Simulation summary

We ran r2SCAN ΔSCF on r2SCAN+rVV10 geometries on an O atom (bonded to C, and to 2 Co of the surface) of intact adsorbed acetic acid on adsorbate-free Co(0001) (surface concentration Γ = 1.19 nm⁻²) (remark: not checked against measurements) and found that its O 1s CLS vs. C-bonded O in gas-phase AcOH (WF of the adsorbate-free surface added) is -0.51 eV, its O 1s BE shift, initial-state part (adsorbate-free surface WF added, reference: O bonded to C in gas-phase AcOH) is 3.08 eV and its O 1s final-state shift (screening part only) vs. C-bonded O in AcOH(g), after adding the adsorbate-free surface work function is -3.59 eV. When an O atom (bonded to 1 H at 1.00 Å and 2 Al at 1.80 to 1.83 Å; bonded to the added H; 2.0 Å into the amorphous Al2O3 from the interface) at an O vacancy with added 2 H (charge +4; 0.3 Å into the amorphous In3GaZn2O8 from the interface) in a stack of a-Al$_{2}$O$_{3}$-coated a-In$_{3}$GaZn$_{2}$O$_{8}$ is calculated with r2SCAN ΔSCF on HSE06 geometries (remark: atoms' shifts narrowly missed their lab check; one small model of the interface; includes a wider rearrangement of the stack; the passivant doesn't stay bonded at the defect; a lower structure may be missing), the O 1s core-level shift relative to the same atom in the defect-free structure is 3.52 eV. When an O atom (bonded to 3 Si at 1.76 to 1.79 Å; 2.5 Å from the defect's centre; 2.3 Å into the Si from the interface) at interstitial H (charge +1; 0.9 Å into the Si from the interface) in a stack of Si(001)–Si$_{4}$O$_{5}$N$_{2}$ interface is calculated with HSE06 ΔSCF (remark: atoms' shifts narrowly missed their lab check; one small model of the interface; includes this model's interface dipole), the ΔBE(O 1s) vs. the interior mean of defect-free amorphous Si$_{4}$O$_{5}$N$_{2}$ is 0.77 eV. We ran LAK ΔSCF on r2SCAN geometries on an O atom (neighbours Ga at 1.91 Å (which has 5 O), Ga at 1.92 Å (5 O), In at 2.13 Å (5 O); H at 2.28 Å; 2.28 Å from the defect) at interstitial H (charge -1; as H on metal; nearest metals In at 1.7 Å, Ga at 2.3 Å, In at 3.0 Å, Ga at 3.2 Å and Ga at 3.2 Å) in indium gallium oxide (amorphous, 3 In per 1 Ga) (remark: not checked against measurements; a learned potential made the glass; the structure isn't a minimum in HSE06; usually not the lowest form at this charge; includes a lasting rearrangement of the glass; without the cell's charged background, about 0.2 eV higher per unit of positive charge) and found that its O 1s BE shift vs. mean O BE of the defect-free film is 0.32 eV. We ran HSE06 ΔSCF on r2SCAN geometries on an O atom (neighbours Ga at 1.87 Å (which has 5 O), Ga at 1.87 Å (4 O), Ga at 1.96 Å (5 O)) in low-density amorphous InGaZnO$_{4}$ (4.75 g/cm³) (sample 7, generated by quenching, no defect introduced) (remark: not checked against measurements; a learned potential made the glass) and found that its O 1s BE shift vs. mean O BE of the defect-free film is 0.52 eV. When palladium incorporated on the zirconium sublattice (PdZr) in monoclinic ZrO$_{2}$ (charge 0, atom: O with 1 Pd at 1.96 Å and 2 Zr at 2.09 to 2.12 Å, 2.0 Å from the defect) is calculated with PBEsol ΔSCF on r2SCAN geometries (remark: such values missed their lab check), the oxygen 1s core-electron binding energy minus its value at the same site in the defect-free lattice is 0.48 eV and the O 1s BE shift referenced to the mean over O sites in the pristine host is 0.25 eV. We ran HSE06 ΔSCF on r2SCAN+rVV10 geometries on an O atom (in C3H7AlO; bonded to C and Al) of the adsorbed product of the step O-H* + O-AlMe(OiPr)* → (O)2Al(OiPr)* + CH4 (earlier: AlMe2(OiPr) monomer binds at O-H and loses Me as CH4) on (0001)-oriented α-Al$_{2}$O$_{3}$ with its surface hydroxylated to 15.3 bridging OH per nm² (surface concentration Γ = 0.73 nm⁻²) (remark: not checked against measurements; the product may have lower forms) and found that its O 1s BE shift (ref. O bound to C and Al in DMAI vapor) is -1.39 eV. When an O atom (neighbours Ga at 1.83 Å (which has 4 O), Ga at 1.92 Å (4 O), Ga at 2.15 Å (5 O)) in amorphous In-Ga-Zn oxide (In:Ga:Zn = 1:4:1) (defect-free, quenched sample 2) is calculated with LAK ΔSCF on r2SCAN geometries (remark: not checked against measurements; a learned potential made the glass), the O 1s BE shift vs. mean O BE of the defect-free film is 0.13 eV. When an O atom (in C6H19N3OTa; bonded to H and Ta; accepting 2 H bonds from O, donating an H bond to O) of the adsorbed product of the step O-Ta(NMe2)4* + H2O → O-Ta(NMe2)3(OH)* + HNMe2 (earlier: Ta(NMe2)5 binds at O-H and loses NMe2 as HNMe2) on (101) surface of α-cristobalite SiO$_{2}$ with a single-silanol density of 4.9 nm⁻² (surface concentration Γ = 0.61 nm⁻²) is calculated with PBEsol ΔSCF on r2SCAN+rVV10 geometries (remark: not checked against measurements; the product may have lower forms), the ΔE$_{B}$(O 1s) relative to O bound to 2 H in H$_{2}$O(g) is -3.04 eV. We ran r2SCAN ΔSCF on HSE06 geometries on an O atom (bonded to 1 C at 1.40 Å, 1 Ga at 2.02 Å and 1 Al at 2.03 Å; bonded to the added C; 0.2 Å into the amorphous InGaZnO4 from the interface) at C on O's site with added H (charge +4; spin moment 1 μB; 0.4 Å into the amorphous InGaZnO4 from the interface) in a stack of a-Al$_{2}$O$_{3}$-coated a-InGaZnO$_{4}$ (remark: atoms' shifts narrowly missed their lab check; one small model of the interface; the mean of any spin-split line; includes a wider rearrangement of the stack; atoms move off their sites; a lower structure may be missing) and found that its ΔBE(O 1s) vs. the interior mean of defect-free amorphous InGaZnO$_{4}$ is 1.77 eV. When an O atom (neighbours Ga at 1.98 Å (which has 5 O), Zn at 1.99 Å (4 O), In at 2.08 Å (5 O), In at 2.20 Å (6 O)) in amorphous In-Ga-Zn oxide (In:Ga:Zn = 3:1:1) (defect-free, quenched sample 1) is calculated with LAK ΔSCF on r2SCAN geometries (remark: not checked against measurements; a learned potential made the glass), the O 1s BE shift vs. mean O BE of the defect-free film is -0.15 eV. We ran r2SCAN ΔSCF on r2SCAN+rVV10 geometries on an O atom (in Cl3MoO; bonded to Mo, and to Al of the surface) of reacted MoOCl4 (split into Cl3MoO (on Al and Ru) and Cl (on Al and Ru)) on clean (110) surface of RuAl (surface concentration Γ = 1.00 nm⁻²) (remark: not checked against measurements; other products may be lower) and found that its O 1s CLS vs. Mo-bonded O in gas-phase MoOCl$_{4}$ (WF of the adsorbate-free surface added) is -4.41 eV, its O 1s BE shift, initial-state part (adsorbate-free surface WF added, reference: O bonded to Mo in gas-phase MoOCl$_{4}$) is -1.89 eV and its O 1s final-state shift (screening part only) vs. Mo-bonded O in MoOCl$_{4}$(g), after adding the adsorbate-free surface work function is -2.52 eV. We ran r2SCAN ΔSCF on an O atom (of a hydroxyl; neighbours Zn at 1.99 Å (which has 4 O), Zn at 2.04 Å (3 O), In at 2.40 Å (6 O); H at 0.995 Å; 1.0 Å from the defect) at interstitial H (charge -1; as a hydroxyl; nearest metals Zn at 2.4 Å, Zn at 2.4 Å, Zn at 2.5 Å, In at 2.8 Å and In at 2.9 Å) in a-In–Ga–Zn–O with cation ratio In:Ga:Zn = 3:1:2 (remark: a learned potential made the glass; metals trap two of the electrons, and in HSE06 such forms are almost never as stable as charge +1; without the cell's charged background, about 0.2 eV higher per unit of positive charge) and found that its O 1s BE shift vs. mean O BE of the defect-free film is 0.83 eV. When tantalum incorporated on the hafnium sublattice (TaHf) in monoclinic HfZrO$_{4}$ [Pc] (polar orthorhombic phase, Hf and Zr in alternate (001) planes, charge +1, atom: O with 1 Ta at 1.93 Å, 1 Hf at 2.22 Å and 1 Zr at 2.27 Å, 1.9 Å from the defect) is calculated with PBEsol ΔSCF on r2SCAN geometries (remark: such values missed their lab check), the oxygen 1s core-electron binding energy minus its value at the same site in the defect-free lattice is 0.54 eV and the O 1s BE shift referenced to the mean over O sites in the pristine host is 0.31 eV. We ran r2SCAN ΔSCF on r2SCAN+rVV10 geometries on an O atom (in CO; bonded to C, and to 2 Mo of the surface; one of 2 alike) of the adsorbed product of the step Co(C5H5)(CO)* → Co(C5H5)* + CO* (earlier: CoCp(CO)2 dissociates at its bond to CO) on adsorbate-free Mo(110) (surface concentration Γ = 0.89 nm⁻²) (remark: not checked against measurements; the product may have lower forms) and found that its core-level O 1s binding-energy shift (relative to O bonded to C in gaseous CoCp(CO)2, after adding the adsorbate-free surface's work function) is -2.79 eV, its initial-state part of the O 1s shift (relative to O bonded to C in gaseous CoCp(CO)2, after adding the adsorbate-free surface's work function) is 0.51 eV and its final-state (screening) part of the O 1s shift (relative to O bonded to C in gaseous CoCp(CO)2, after adding the adsorbate-free surface's work function) is -3.30 eV. We ran HSE06 ΔSCF on r2SCAN geometries on germanium incorporated on the lanthanum sublattice (GeLa) in hexagonal La$_{2}$O$_{3}$ [P$\bar{3}$m1] (charge +1, atom: O with 1 Ge at 1.78 Å and 3 La at 2.59 to 2.80 Å, 1.8 Å from the defect) (remark: such values missed their lab check) and found that its oxygen 1s core-electron binding energy minus its value at the same site in the defect-free lattice is 1.34 eV and its O 1s BE shift referenced to the mean over O sites in the pristine host is 1.47 eV.